the study of a defect in HSE06 (with r2SCAN+rVV10's lattice and size correction) predicts that F replacing S in MgInAlS4 [Pnma, no. 62] has an E_C − E_D for F (HSE06) of 0.65 eV, a HSE06 acceptor ionisation energy of the defect, measured from the top of the valence band of 2.56 eV and a deepest defect level from the nearest band edge (HSE06) of 0.65 eV. a hydrogen-like model (on r2SCAN+rVV10's band mass) predicts that F replacing S in Hf3SiS8 [C2/m, no. 12] (remark: a hydrogen-like estimate) has an E_C − E_D for F (HSE06) of 0.05 eV and a deepest defect level from the nearest band edge (HSE06) of 0.05 eV. a hydrogen-like model (on r2SCAN+rVV10's band mass) gives F replacing S in MgScInS4 [Imma, no. 74] (remark: a hydrogen-like estimate) an E_C − E_D for F (HSE06) of 0.04 eV and a deepest defect level from the nearest band edge (HSE06) of 0.04 eV. a hydrogen-like model (on r2SCAN's band mass) gives F replacing O in rock-salt SrO [Fm-3m, no. 225] (remark: a hydrogen-like estimate) an E_C − E_D for F (HSE06) of 0.02 eV and a deepest defect level from the nearest band edge (HSE06) of 0.02 eV.